Computed values

We ran r²SCAN+D3(BJ) on an ultrathin sheet of guanajuatite (Bi2Se3) (2-layer) and found that its electron affinity χ is 4.23 eV.